Calculated properties

When tetragonal RuCoCuGa (P4mm, #99) is calculated with DFT (r2SCAN), the magnetic moment is 0.55 μB per atom. We ran DFT-PBEsol on monoclinic Zr$_2$Fe$_7$ (C2/m, #12) and found that its magnetic moment is 1.45 μB per atom.